Simulation summary

At the PBEsol level, Mg₃N₂ (#194) shows a volume of 12.6 A^3/atom.

According to PBEsol, EuHCl (#129) has a maximum atom-resolved spin moment of 6.635 μB.

According to r2SCAN, the (110) surface of Nb8In (I4/mmm) (6.9 Å film) has a mean nearest-neighbor separation of 2.787 Å, a geometric slab thickness excluding atomic radii of 4.857 Å and a shortest interatomic contact of 2.766 Å.

At the HSEsol level, ZrFe10Si2 (C2/m) shows a density of states within about 0.4 eV of the Fermi energy of 0.394 states/eV per atom, a spin polarization around the Fermi energy of -22.75 % and a maximum atom-resolved spin moment of 3.107 μB.

At the mBEEF level, HfH₂Se₂ (#12) shows a hole eff. mass (directional harmonic avg.) of 0.312 m0.

According to HSE06, the AlB2-type YB₂(101̄1) surface (film thickness 20.5 Å) has a density of states within about 0.2 eV of the Fermi energy of 0.226 states/eV per atom.

At the r2SCAN level, the Ti_{Al}⁰ defect (site 1 of 3) in Al₃Cu₂Ti (#6) (supercell of 24 atoms) shows a density of states within about 0.4 eV of the Fermi energy of 0.445 states/eV per atom.

At the PBEsol level, the La₂O(110) surface (#123) (film thickness 10.2 Å) shows a density of states within about 0.2 eV of the Fermi energy of 1.026 states/eV per atom.